We ran optB88-vdW on Sn₄Au₃Ni₅Zr₄ [P-43m] (remark: doubtful) and found that its electronic DOS in a window of about ±0.4 eV centered on the Fermi energy is 0.391 states/eV per atom.

When Al₅Fe [P-62m] (FM spin arrangement) is calculated with LDA, the electronic DOS in a window of about ±0.4 eV centered on the Fermi energy is 0.495 states/eV per atom and the maximum site-projected spin moment is 0.000 Bohr magnetons.

We ran rVV10 on cobalt monoxide [F-43m] (↑↑↓↓ spin order) and found that its electronic DOS in a window of about ±0.4 eV centered on the Fermi energy is 0.552 states/eV per atom and its maximum site-projected spin moment is 2.036 Bohr magnetons. In experiments on CoO (NaCl type), the ordered moment is 3.8 μB (for Co, low temperature, type 2 structure, moment 11.5 deg from [001], neutron diffraction).

We ran PBEsol on Y₆Si₂PTe₃ [C2/m] ((001) plane strained biaxially by +3%, remaining dimensions unchanged) and found that its electronic DOS in a window of about ±0.4 eV centered on the Fermi energy is 0.259 states/eV per atom, its E_strain is 22.05 meV per atom and its average of the two in-plane principal stresses (tension taken as positive) is 4.301 GPa.

When Pd₄Ni₄PtFeV₂ [P1] is calculated with HSE06 (remark: doubtful: the cell isn't fully relaxed), the electronic DOS in a window of about ±0.4 eV centered on the Fermi energy is 0.249 states/eV per atom, the spin polarisation near the Fermi level is -3.29 % and the maximum site-projected spin moment is 3.624 Bohr magnetons.

We ran PBEsol on Mg2GdAg [I4/mmm] and found that its electronic DOS in a window of about ±0.4 eV centered on the Fermi energy is 1.187 states/eV per atom, its arithmetic mean of the Voigt and Reuss shear moduli is 21.30 GPa, its E_Hill is 56.23 GPa, its maximum site-projected spin moment is 7.174 Bohr magnetons, its Voigt-Reuss-Hill Poisson ratio ν_VRH is 0.320 and its polycrystalline longitudinal elastic wave velocity v_l is 3.633 km s⁻¹.

When W₃TaS₈ [P-6m2] (fixed TaW₃Se₈ cell) is calculated with vdW-DF-C09 (remark: doubtful), the electronic DOS in a window of about ±0.4 eV centered on the Fermi energy is 0.195 states/eV per atom.

We ran optB88-vdW on Mo4CoNi3Si4 [Pm] and found that its electronic DOS in a window of about ±0.4 eV centered on the Fermi energy is 0.772 states/eV per atom.